ordered NiP$_{0.5}$As$_{0.5}$(11$\bar{2}$0) (space group P$\bar{6}$m2, hexagonal), 7.0 Å slab
functional: LDA
work function Φ: 5.23 eV

Pd(001) (space group Fm$\bar{3}$m, cubic), 7.8 Å slab
functional: PET-OMat-S (machine-learned potential)
specific surface energy: 1.48 J/m²
experiment: Pd (fcc, Fm-3m): mean surface energy = 2.1 J/m²

Pt$_{3}$Te$_{2}$Se$_{2}$S$_{2}$ (space group P1, triclinic)
functional: PET-OMat-S (machine-learned potential)
atomic volume: 22.2 Å³/atom

TaWTiN$_{3}$ (space group P3, trigonal), neutral Ti-on-Ta antisite defect, 36-atom host supercell, chemical potentials taken from the elemental phases
functional: PBEsol
defect formation energy: -0.90 eV